{"formula": "GaSb", "case": "point defect As_Ga", "xc": "HSE06", "remark": "a further charge may be stable", "lowest stable net charge [e]": 0.00}
{"formula": "MgO", "case": "point defect Arᵢ", "xc": "HSE06", "remark": "the carriers may be the host's own; a lower state may be missing; this method missed its lab check", "lowest stable net charge [e]": 0.00}
{"formula": "diamond cubic Si", "sg": "Fd-3m", "case": "interstitial Ru", "xc": "r2SCAN with HSE06 band edges", "remark": "a lower state may be missing; a charge may not be stable", "lowest stable net charge [e]": -1}
{"formula": "C", "sg": "Fd-3m", "case": "interstitial Mn", "xc": "r2SCAN with HSE06 band edges", "remark": "a lower state may be missing; a charge may not be stable", "lowest stable net charge [e]": -2}
{"formula": "argutite (GeO₂)", "case": "point defect Asᵢ", "xc": "r2SCAN with HSE06 band edges", "remark": "a lower state may be missing; a further charge may be stable", "lowest stable net charge [e]": 0.00}
{"formula": "3R-MoS₂", "sg": "R3m", "case": "point defect Tiᵢ", "xc": "r2SCAN+rVV10 with HSE06 band edges", "remark": "a lower state may be missing; a charge may not be stable", "lowest stable net charge [e]": 0.00}
{"formula": "4H-SiC", "sg": "P6₃mc", "case": "point defect Tiᵢ", "xc": "DD-RSH-CAM", "remark": "a lower state may be missing; a charge may not be stable; this method missed its lab check", "lowest stable net charge [e]": -1}
{"formula": "ordered In₀.₇₅Al₀.₂₅As", "sg": "P4̄3m", "case": "point defect Siᵢ, ordered alloy", "xc": "r2SCAN+rVV10 with HSE06 band edges", "remark": "a lower state may be missing; a further charge may be stable", "lowest stable net charge [e]": 0.00}
{"formula": "HfSiO₄", "sg": "I4₁/amd", "case": "point defect Ruᵢ", "xc": "HSE06", "remark": "a lower state may be missing; the carriers may be the host's own; a charge may not be stable; this method missed its lab check", "lowest stable net charge [e]": -4}
{"formula": "InN", "case": "point defect Cr_In", "xc": "HSE06", "remark": "a further charge may be stable; this method missed its lab check", "lowest stable net charge [e]": 0.00}
{"formula": "YAG (Al₅Y₃O₁₂)", "sg": "Ia3̄d", "case": "point defect Ni_Al, site 16a, first coordination shell 6 × O, average site–O distance 1.92 Å", "xc": "DD-RSH-CAM", "remark": "a charge may not be stable; the carriers may be the host's own; this method missed its lab check", "lowest stable net charge [e]": -2}
{"formula": "2H-WS₂", "sg": "P6₃/mmc", "case": "point defect Feᵢ", "xc": "r2SCAN+rVV10 with HSE06 band edges", "remark": "a lower state may be missing; a charge may not be stable", "lowest stable net charge [e]": -2}
{"formula": "c-BAs", "case": "point defect Crᵢ", "xc": "HSE06", "remark": "a lower state may be missing; this method missed its lab check", "lowest stable net charge [e]": 0.00}
{"formula": "hexagonal BN", "case": "point defect Taᵢ", "xc": "DD-RSH-CAM", "remark": "a lower state may be missing; this method missed its lab check", "lowest stable net charge [e]": -1}
{"formula": "rutile SnO2", "sg": "P42/mnm", "case": "Ir on Sn's site", "xc": "DD-RSH-CAM", "lowest stable net charge [e]": -1}
{"formula": "Si₂ON₂", "sg": "Cmc2₁", "case": "point defect Wᵢ", "xc": "DD-RSH-CAM", "remark": "a lower state may be missing; a further charge may be stable; the carriers may be the host's own; a charge may not be stable; this method missed its lab check", "lowest stable net charge [e]": -4}
{"formula": "ZrO₂", "sg": "Pca2₁", "case": "point defect Ce_Zr", "xc": "HSE06", "remark": "a charge may not be stable; the carriers may be the host's own; not checked against measurements", "lowest stable net charge [e]": -3}
{"formula": "Al7BN8", "sg": "Cm", "case": "Mo on Al's site, an ordered alloy, on the 4b site with 4 N neighbours at a mean 1.90 Å", "xc": "DD-RSH-CAM", "remark": "a charge may not be stable; a further charge may be stable; the carriers may be the host's own", "lowest stable net charge [e]": -3}
{"formula": "rutile TiO₂", "sg": "P4₂/mnm", "case": "point defect Arᵢ", "xc": "HSE06", "remark": "the carriers may be the host's own; a lower state may be missing; this method missed its lab check", "lowest stable net charge [e]": 0.00}
{"formula": "B₄C", "sg": "Cm", "case": "point defect Siᵢ", "xc": "r2SCAN with HSE06 band edges", "remark": "a lower state may be missing; the guest may have taken a host atom's site", "lowest stable net charge [e]": -2}
{"formula": "As₂Se₃", "sg": "C2/m", "case": "point defect Cᵢ", "xc": "HSE06", "remark": "a lower state may be missing; this method missed its lab check", "lowest stable net charge [e]": -2}
{"formula": "InP", "case": "point defect Wᵢ", "xc": "r2SCAN+rVV10 with HSE06 band edges", "remark": "a lower state may be missing; a further charge may be stable", "lowest stable net charge [e]": 0.00}
{"formula": "2H-WSe₂", "case": "point defect Hᵢ", "xc": "r2SCAN+rVV10 with HSE06 band edges", "remark": "a charge may not be stable; not checked against measurements", "lowest stable net charge [e]": -1}
{"formula": "ordered Ge₀.₂₅Si₀.₇₅", "sg": "P4̄m2", "case": "point defect Cd_Si, ordered alloy, 2g site coordinated by 2 Si and 2 Ge, mean distance 2.38 Å", "xc": "DD-RSH-CAM", "remark": "a charge may not be stable; a further charge may be stable; this method missed its lab check", "lowest stable net charge [e]": -2}